First-principles data

Compound, Case, Theory, Mean length of the bonds involved in the stretch [angstrom]
α-cristobalite SiO2(101) with 4.9 single silanols per nm², "band of the Mo-O stretch of O bonded to Mo and Si (mixed with the Si-O stretch of O bonded to Mo and Si; one mode per cell) at the reacting site before the step O-MoCl4* + H2S → O-MoCl3(SH)* + HCl (earlier: MoCl5 binds at O-H and loses Cl as HCl), 1.6 nm² cell", rev-vdW-DF2, 1.803